{"formula": "p(2×2)-O/Ir(111) (0.25 ML, fcc hollow)", "case": "surface Ir atom (bonded to O and 9 Ir, and to Cl of the adsorbate; 1.2 Å below the adsorbate-free surface's top heavy atom) beside reacted SOCl2 (split into ClOS (on Ir and O) and Cl (on Ir)), θ = 0.98 nm⁻²", "xc": "RPBE ΔSCF on r2SCAN+rVV10 geometries", "remark": "other products may be lower", "binding energy of the Ir 4f7/2 photoemission line (zero at the Fermi level, calibrated using one measured line) [eV]": 60.70, "Ir 4f7/2 CLS relative to the substrate component [eV]": -0.11}